DFT results

With GFN1-xTB (tight binding), we obtain for W4S5Se3 (Cm) (35% unlike-species pairs, Cm ordering) an energy relative to the Cm ordering with 50% unlike pairs of 1.667 meV atom⁻¹.